1. Sn2Ag5Zr (space group Pmm2), +1% biaxial strain in the (100) plane: PET-OMAD-S (machine-learned potential) (remark: doubtful: it relaxed to a cell whose proportions differ from the given one's by over 8%) elastic strain energy 1.647 meV/atom, avg. in-plane stress (+ = tension) 1.369 GPa
2. PbBi2Ca (space group P4/mmm), -0.5% uniaxial strain along [100]: TPSS computed band gap E_g 0.00 eV
3. rock-salt SrTe (space group Fm-3m), -2.4% biaxial strain in the (111) plane: PBEsol static relative permittivity 11.2
4. 3R-InCuO2: LDA conduction-band effective mass 0.47 m_e